Computed values

Formula	Symmetry	Case	Method	Remark	Result
2×1-reconstructed silicon (001) surface passivated with chlorine	-	reaction P(SiH3)3(g) + Cl* → P(SiH3)2* + SiH3Cl(g) (exchange with a surface group; the two bonds swap partners) at a surface Si atom, 2.36 nm² cell	r2SCAN+rVV10	not checked against measurements	E_ads before reaction (negative = bound) -0.32 eV; ΔE_rxn (separated reactants → separated products) -0.01 eV; energy change on going from infinitely separated reactants to surface-bound products, before any desorb 0.29 eV
amorphous In-Ga-Zn-O (In:Ga:Zn = 2:3:1)	-	O atom (neighbours Zn at 1.92 Å (which has 4 O), Ga at 1.95 Å (4 O), In at 2.19 Å (5 O), In at 2.46 Å (6 O); 2.85 Å from the defect) at an O vacancy (charge 0; the missing O was bonded to 1 In and 2 Ga; nearest metals Ga at 1.6 Å, In at 1.7 Å, Ga at 2.2 Å, Zn at 2.9 Å and In at 3.1 Å)	r²SCAN	not checked against measurements; a learned potential made the glass; with the core hole its sign may differ	initial-state O 1s binding energy relative to the average for oxygen in the defect-free film 0.76 eV; initial-state chemical shift of the O 1s XPS binding energy from the same atom's defect-free value 0.38 eV
isolated neutral Lu–Re atom pair	-	lowest electronic state found, relative to the separate atoms	scalar-relativistic PBE0	not checked against measurements	energy relative to the separated atoms at R = 0.9 Å 435.9 eV; energy relative to the separated atoms at R = 1 Å 256.3 eV
NH2/NH-terminated β-Si3N4(0001) (6.0 NH2 nm⁻², 6.0 NH nm⁻²)	-	band of the Hf-N stretch of N bonded to two C and Hf (mixed with the skeletal bend at N bonded to two C and Hf; one mode per cell) at the reacting site after the step N-Hf(NH2)(NMe2)2* + NH3 → N-Hf(NH2)2(NMe2)* + HNMe2 (earlier: Hf(NMe2)4 binds at N-H and loses NMe2 as HNMe2, then NH3 replaces the grafted group's NMe2 with NH2, releasing HNMe2), 1.5 nm² cell	rev-vdW-DF2	the product may have lower forms	average length of the bonds undergoing the stretching vibration 2.074 Å
bare Rh(111)	-	ordered monolayer of the phosphonic acid C2H7O3P (R-PO(OH)2 → RPO3H* + ½ H2, R = ethyl), 4.02 molecules per nm², 1 per cell	optB88-vdW on rev-vdW-DF2 geometries	not checked against measurements; noisy by about 0.05 eV	Φ_bare 5.46 eV
layered perovskite Sr5Ti4O13 (Ruddlesden-Popper type) with Zr occupying 2 of the Ti sites in every 2 formula units	-	lowest arrangement found, stress-free, space group Cc, the ideal Ruddlesden-Popper cell's axes a ≤ b	r2SCAN+rVV10	not checked against measurements; the cell is polar, so this may be a frozen ferroelectric's response; includes local shifts around the defects	P_ion (formal charges) 3.6 μC/cm²
cubic boron monoarsenide	-	interstitial Co diffusion, path: the lowest for long-range travel, charge 0	DD-r2SCAN	not checked against measurements	migration energy barrier 1.40 eV; volume of migration, defined as +∂Em/∂p 4.0 Å3; dE_m/dε for in-plane biaxial strain, (001) plane (ε > 0 in tension, min. over orientations) -68 meV/%; maximum ∂Em/∂ε_biax over orientations, (001) plane, tensile strain positive -50 meV/%; lowest (signed) strain coefficient of the migration energy among orientations, under uniaxial tension along [110] -59 meV/%; (∂Em/∂ε)_max over orientations, uniaxial stress along [110], tension positive 9 meV/%
near-interface P vacancy in a pseudomorphic In0.5Ga0.5As/InP(001) heterostructure	-	2.3 Å into the InP from interface 1, at a site bonded to 4 In	r²SCAN	one site in one model; shallow levels aren't counted	charge state stable throughout the band gap of In0.5Ga0.5As 1 e
diamond (carbon)	-	Mo on a lattice site, charge +1, spin 1/2, about C2v symmetry, nucleus: C with 4 C at 1.54 to 1.56 Å, 2.94 Å from the atom with the most spin, mean of 4 alike	HSE	-	smallest-magnitude principal value of the ¹³C hyperfine tensor 0.00 MHz; intermediate-magnitude principal value of the ¹³C hyperfine tensor 0.20 MHz; A(¹³C) principal value (largest in magnitude) 2.44 MHz; core-polarization contribution to the ¹³C isotropic hyperfine coupling constant 0.06 MHz
transition state in the aqueous cleavage of the Ge-H bond of GeH2(GeH3)-H (a cluster model of germanium) by F⁻ with NH4⁺	-	3 further explicit waters, etchant at 1 mol/L, its parts already together, direct path with no adduct; at this point: Ge-F forms, Ge-H breaks and H transfer	ωB97M-V/SMD//B3LYP-D4	-	Wiberg index of the scissile Ge–H bond to the leaving group 0.30; IAO charge on the central Ge atom 0.58 e; IAO partial charge of the leaving hydrogen atom -0.21 e; Ge-F WBO (bond being formed) 0.36
hexagonal lanthanum(III) oxide	-	Si-Ge pair (Si_La–Ge_La), charge 0, C1 but nearly Cs symmetry, local vibrational mode: the 3rd highest of 4 found about its light atoms, mainly a stretch of O-Si	r²SCAN	its lab check passed, but had no case like this	Δω_harm (²⁸Si→³⁰Si at defect Si) -6.2 1/cm; harmonic isotopic shift on replacing ¹⁶O with ¹⁸O at a site 1.66 Å from the defect's Si -27.9 1/cm
alpha-aluminum trifluoride	R-3c	Re incorporated on the Al sublattice	DD-RSH-CAM	this charge state isn't settled	nearest-neighbour distance dNN of Re (neighbour: F), charge -2 1.91 Å; rhenium displacement from the lattice site in the -2 charge state 1.05 Å; nearest-neighbour distance dNN of Re (neighbour: F), charge -3 1.93 Å; rhenium displacement from the lattice site in the -3 charge state 1.07 Å; nearest-neighbour distance dNN of Re (neighbour: F), charge -4 2.07 Å; rhenium displacement from the lattice site in the -4 charge state 0.48 Å
bare monoclinic ZrO2(-111)	-	ordered monolayer of the thiol C11H24OS (R-SH → RS* + H*, R = 11-hydroxyundecyl, H* on a surface anion)	r2SCAN+rVV10 on rev-vdW-DF2 geometries	not checked against measurements; a small difference, which magnifies errors; at one density or more, protons moved, so the layer isn't quite the equation's product	reaction energy per additional molecule as coverage goes from 2.25 to 4.51 nm⁻² (negative if favourable) -1.9 eV
beta-gallia	-	S-C pair (S_O–C_O), charge 0, on the O site with 3 Ga at 1.84 to 1.94 Å, atom: S with 1 C at 1.78 Å and 3 Ga at 2.23 to 2.29 Å, part of the defect	r²SCAN	-	ground-state Bader charge of S -0.56 e
pristine α-Al2O3(1-102)	-	ordered monolayer of the phosphonic acid C12H27O3P (R-PO(OH)2 → RPO3H* + H*, R = dodecyl, H* on a surface anion)	r2SCAN+rVV10 on rev-vdW-DF2 geometries	not checked against measurements; a small difference, which magnifies errors; at one density or more, protons moved, so the layer isn't quite the equation's product	reaction energy per additional molecule as coverage goes from 2.74 to 4.11 nm⁻² (negative if favourable) -5.6 eV
wurtzite gallium mononitride	P63mc	Mg-Cd pair (Mg_Ga–Cd_Ga), net spin 2 μB at charge 0 and 1 μB at charge -1	HISS	such values missed their lab check	free-to-bound emission linewidth at 0 K (electron capture in charge state 0) 0.42 eV
hydroxylated α-cristobalite SiO2(101) (single silanols, 4.9 OH/nm²)	-	C atom (in C4H11N2Sb; bonded to 2 H and N) of the adsorbed product of the step O-Sb(NMe2)2* + H → O-Sb(NMe2)(NMeCH2)* + H2 (earlier: Sb(NMe2)3 binds at O-H and loses NMe2 as HNMe2), coverage 0.61 per nm²	PBEsol ΔSCF on r2SCAN+rVV10 geometries	not checked against measurements; the product may have lower forms; less sure, as electrons probably drifted into a level that the hole pulls down; about the mean of a spin-split line	core-level C 1s binding-energy shift (relative to C bonded to 3 H and N in gaseous Sb(NMe2)3) -0.62 eV
4H-carborundum	P63mc	F-C pair (F_C–C_Si), on the hexagonal site of Si and the quasi-cubic site of C, net spin 1 μB at charge +2 and 0 μB at charge +1	HSE	may be a broken-symmetry spin state	total mass-weighted distortion ΔQ (+2/+1) 3.22 amu^½ Å; maximum atomic displacement between charge states +2 and +1 0.64 Å
CH3CH2I adsorbed on Ru(0001) precovered with 1.3 dmbd per nm²	-	1.59 nm² cell, dmbd: 2,3-dimethylbutadiene	r2SCAN+rVV10//rev-vdW-DF2	the same calculation in rev-vdW-DF2 missed its lab check on clean surfaces	adsorption energy ΔE_ads (exothermic negative) -1.46 eV
w-Al0.67Sc0.33N(0001) capacitor (Mo(110) electrodes, shorted, V = 0)	-	8 cation planes thick, ordered alloy with zigzag chains of the rarer cation, bcc Mo strained to fit the film, abrupt single-domain model, with Pt in place of the metal of the electrode's first plane at its top interface, polarized toward the top interface	r2SCAN+rVV10	not checked against measurements; an electrode reconstructed	normal component of the zero-field polarization for the geometry of the film's central layers, measured from the centrosymmetric layered hexagonal structure 109.8 μC/cm²; electric displacement at the centre of the film 111.5 μC/cm²; out-of-plane strain ε33 at the film's midplane (reference: bulk at the same in-plane lattice) 0.5 %
a shorted capacitor of polar (Pca21) ZrO2 (001) between W(110) electrodes	-	8 cation planes thick, bcc W strained to fit the film, abrupt single-domain model, polarization counted from cubic fluorite, with 1/2 O removed for each outermost cation at its top interface, polarized away from the top interface	TASK on r2SCAN+rVV10 geometries	not checked against measurements	electric field across the film thickness (negative when opposing the polarisation) 3.2 MV/cm
monoclinic hafnium dioxide	-	H-In pair (H_i–In_Hf), net spin 0 μB at charge 0 and 1 μB at charge -1	DD-r2SCAN	one charge is never the lowest (negative U)	total mass-weighted distortion ΔQ (0/-1) 2.48 amu^½ Å; maximum atomic displacement between charge states 0 and -1 0.20 Å
amorphous In-Ga-Zn-O (In:Ga:Zn = 4:1:1)	-	In atom (bonded to 6 O; 3.65 Å from the defect) at an O vacancy (charge +2; the missing O was bonded to 3 In; nearest metals In at 2.3 Å, In at 2.4 Å, In at 2.8 Å, In at 3.6 Å and In at 3.6 Å)	r²SCAN	such values missed their lab check, which had only other elements; a learned potential made the glass; includes a lasting rearrangement of the glass	nuclear quadrupole interaction constant C_Q(¹¹⁵In) 133 MHz; quadrupolar asymmetry parameter ηQ 0.63
gas-phase HF activation by Rh(CH2CHCH2)(CO)2 through oxidative addition to yield RhH(CH2CHCH2)F(CO)2	-	-	r2SCAN-D4//ωB97X-D3(BJ)	the same calculation in ωB97M-V missed its lab check on activation energies	enthalpic barrier at 298 K from infinitely separated reactants along the singlet reaction path 119.2 kJ mol⁻¹
gas-phase protolysis Ru(Me-amd)2(CO)2 + HCOOH → Ru(Me-amd)(HCOO)(CO)2 + HMe-amd	-	HMe-amd: N,N'-dimethylacetamidine, Me-amd: N,N'-dimethylacetamidinate	transition-state theory with Eckart tunneling on ωB97M-V//ωB97X-D3(BJ)	this method missed its lab check on rates	log₁₀[k∞(100 °C)/(cm³ molec⁻¹ s⁻¹)] -17.6; log₁₀[k∞(200 °C)/(cm³ molec⁻¹ s⁻¹)] -17.1; log₁₀[k∞(300 °C)/(cm³ molec⁻¹ s⁻¹)] -16.7; log₁₀[k∞(400 °C)/(cm³ molec⁻¹ s⁻¹)] -16.5
Pd interstitial in hydrogenated amorphous silicon carbonitride (a-SiCN:H, 39 at.% H)	-	charge 0, mean over cells	HSE06 on r2SCAN geometries	not checked against measurements; the glass is a bond-switching model	migration barrier over 10 Å from the lowest-energy site 1.50 eV
interstitial H in amorphous In2O3 (in cells of 150 atoms)	-	150-atom sample no. 3, Fermi level at the conduction band minimum, against ½H2	DD-PBE0	a learned potential made the glass; the activation energy is too high, to judge by measurements on In-Ga-Zn oxides	E_form,min + E_mig (long-range), charge +1 -0.14 eV
Cu	Fm-3m	randomly placed Hf atoms on Cu sites, 12.0 per 100 lattice sites	LDA on PBEsol geometries	-	DOS at EF 0.41 states/(eV atom)
a-Al2O3/a-In3GaZn2O8 stack	-	Zn atom (bonded to 3 O at 1.99 to 2.12 Å and 1 Zn at 2.48 Å; 2.0 Å from the defect's centre; 7.3 Å into the amorphous In3GaZn2O8 from the other interface) at an O vacancy (charge 0; 6.8 Å into the amorphous In3GaZn2O8 from the interface) in a stack	HSE06 ΔSCF	atoms' shifts narrowly missed their lab check; one small model of the interface; includes a wider rearrangement of the stack; atoms move off their sites	Zn 2p core-level shift relative to the same atom in the defect-free structure -0.68 eV
monolayer H-MoTe2 on a polar monolayer of α-In2Se3-type Ga2Te3	-	2×2 on √3×√3 cells, rotated by 30°, the polar layer strained to fit, the polar layer's dipole towards H-MoTe2, which lies on its fourfold side	rev-vdW-DF2 with spin-orbit coupling	not checked against measurements; rough, as the gap is nearly or fully closed	valence-band maximum (VBM) referenced to the upper vacuum level, at the zone-folded Γ point of the supercell -4.361 eV; proportion of the valence-band-edge state localised in layer 1 from the bottom 100 %; proportion of the valence-band-edge state localised in layer 2 from the bottom 0.00 %; conduction band minimum relative to the vacuum above (at 0.13 of the way from M to K in the supercell's folded zone) -4.387 eV; fraction of the CBM state localized on layer 1 from the bottom 97 %; fraction of the CBM state localized on layer 2 from the bottom 3 %
W monomer on Al(111) with a quarter of the first-layer atoms replaced by Pb	-	-	RPBE	the same calculation in r2SCAN+rVV10 missed its lab check on metal adatoms; the adatom is metastable, as it's lower once it enters or rearranges the surface; the added element's arrangement is assumed	adsorption energy referenced to the isolated gas-phase atom (negative if bound) -4.458 eV
polar orthorhombic (Pca21) ZrO2 with La on 3.12% of the cation sites and H on 1.56% of the anion sites	-	stress-free, one quasi-random Zr31LaO63H cell, uniform polarization reversal with the polar and spacer layers swapping roles	LDA	not checked against measurements	ferroelectric switching barrier 45.5 meV per formula unit; energy of the polarization-reversed state with respect to the starting state, for a fixed dopant arrangement 15.2 meV per formula unit; half the switched polarization along c 54.3 μC/cm²